Q: What does RPBE give for ZnO (P63mc) (wurtzite structure, in shear on (11-22) along [-1-123], other stresses relaxed) (remark: not checked against measurements)?
A: The engineering shear strain at peak shear stress is 24.5 %.